Computed values

We ran MACE-MPA-0 (machine-learned potential) on orthorhombic ZrNbFe<sub>2</sub>P<sub>2</sub> (Pmn2<sub>1</sub>) ([001], [010] shear strain component = +3%) and found that its energy relative to the unstrained structure is 4.883 meV/atom and its tangential stress is 3.896 GPa.